Calculations on HfIn2 (P4/mmm) with HSEsol (remark: without LO-TO splitting) yield a highest Γ-point phonon frequency of 160 1/cm.

With MACE-MPA-0 (machine-learned potential), we obtain for SnGe (P-3m1) (at 4 GPa) (remark: without LO-TO splitting) a highest Γ-point phonon frequency of 244 1/cm.

With GFN1-xTB (tight binding), we obtain for In4GaP5 (R3m) (remark: without LO-TO splitting) a highest Γ-point phonon frequency of 364 1/cm.

With SevenNet-0+D3(BJ) (machine-learned potential), we obtain for HfZrS4 (P2/m) (remark: without LO-TO splitting) a highest Γ-point phonon frequency of 339 1/cm.